First-principles data

[r2SCAN+rVV10] ScSbF6 in #5: mass density = 3.63 g/cm³, formation energy ΔEcp relative to the most competing phases = 28 meV/atom, atomisation energy per atom = 4.91 eV per atom
[r2SCAN+rVV10] La2BiS5 in #2: mass density = 5.39 g/cm³, formation energy ΔEcp relative to the most competing phases = 86 meV/atom, atomisation energy per atom = 4.97 eV per atom
[r²SCAN] Zn2WO5 in #2: mass density = 6.36 g/cm³, formation energy ΔEcp relative to the most competing phases = 57 meV/atom, atomisation energy per atom = 5.10 eV per atom
[r2SCAN+U] LaV3O6 in #19: mass density = 5.56 g/cm³, formation energy ΔEcp relative to the most competing phases = 30 meV/atom
[r2SCAN+rVV10] Sn2TaO6 in #163: mass density = 7.58 g/cm³, formation energy ΔEcp relative to the most competing phases = 220 meV/atom, atomisation energy per atom = 5.75 eV per atom, density of states at the Fermi energy = 0.30 per eV per atom
[r²SCAN] Ta2MoN5 in #14: mass density = 8.68 g/cm³, formation energy ΔEcp relative to the most competing phases = 89 meV/atom, atomisation energy per atom = 6.61 eV per atom, density of states at the Fermi energy = 0.04 per eV per atom
[r²SCAN] LiMgNbO4 in #91: mass density = 4.00 g/cm³, formation energy ΔEcp relative to the most competing phases = 17 meV/atom, atomisation energy per atom = 5.85 eV per atom
[r²SCAN] Ag3AlGe2 in #143: mass density = 7.27 g/cm³, formation energy ΔEcp relative to the most competing phases = 90 meV/atom, atomisation energy per atom = 3.28 eV per atom, density of states at the Fermi energy = 0.18 per eV per atom
[r2SCAN+U] Ni2Sc2O5 in P-3: mass density = 4.95 g/cm³, formation energy ΔEcp relative to the most competing phases = 66 meV/atom
[r²SCAN] SrCoN in #63: mass density = 5.00 g/cm³, formation energy ΔEcp relative to the most competing phases = 11 meV/atom, atomisation energy per atom = 4.35 eV per atom
[GGA-PBEsol] AcCoNi4 in #187: mass density = 10.15 g/cm³, formation energy ΔEcp relative to the most competing phases = 54 meV/atom, density of states at the Fermi energy = 1.07 per eV per atom
[r2SCAN+U] NaFeMoO5 in #156: mass density = 3.86 g/cm³, formation energy ΔEcp relative to the most competing phases = 70 meV/atom
[r2SCAN+rVV10] InSbSe3 in C2/m: mass density = 5.86 g/cm³, atomisation energy per atom = 3.20 eV per atom; vs measured: InSbSe3 (α, orthorhombic): density = 6.07 g/cm³
[r2SCAN+rVV10] Ca2CdO3 in #139: mass density = 4.99 g/cm³, formation energy ΔEcp relative to the most competing phases = 1 meV/atom, atomisation energy per atom = 5.02 eV per atom
[r2SCAN+rVV10] In2MoO6 in C2/c: mass density = 6.54 g/cm³, formation energy ΔEcp relative to the most competing phases = 14 meV/atom, atomisation energy per atom = 5.13 eV per atom
[r²SCAN] Hf25Zr6FeC32 in #221: mass density = 11.29 g/cm³, formation energy ΔEcp relative to the most competing phases = 48 meV/atom, atomisation energy per atom = 7.89 eV per atom, density of states at the Fermi energy = 0.14 per eV per atom